First-principles data

hybrid DFT (HSE06) gives O substituting for N in Y2ScAlN4 [I-4] (6.25% O) (remark: doubtful: the moment doesn't fit the electron count, so bands are partly filled on this k-mesh) a computed maximum gap around the Fermi energy of 2.968 eV, a computed energy gap between occupied and unoccupied states of 0.000 eV, a total spin magnetic moment of the cell of 0.750 Bohr magnetons and a maximum site-projected spin moment of 0.033 Bohr magnetons.
revPBE0 gives a manganese atom occupying a nickel lattice site (Mn_Ni) in orthorhombic MgNiO2 [Pmmm, #47] (1/8 substitution) a computed maximum gap around the Fermi energy of 4.363 eV, a computed energy gap between occupied and unoccupied states of 4.363 eV, a total spin magnetic moment of the cell of 3 Bohr magnetons and a maximum site-projected spin moment of 4.357 Bohr magnetons.